crystal  space group  case  method  result
Ba-Ir-Cu compound BaIrCu  C2/m  -  HSE  D(E) averaged from about 0.4 eV below to about 0.4 eV above EF 0.283 states/eV per atom
Li-Au-Sn compound Li2AuSn2  Fddd  silver substitutional on gold (AgAu), 1 in 6  GGA-PBEsol  ΔE_sub 0.66 eV